First-principles data

ordered Mg0.5Zn0.5SiSb0.5P1.5 (P1) was studied in HSE06, where its excess enthalpy over a mechanical mixture of I-4 MgZnSi2P4 and I-4 MgZnSi2Sb4 equals 37.63 meV atom⁻¹ and its hole effective mass (harmonic mean over directions) equals 0.282 m0.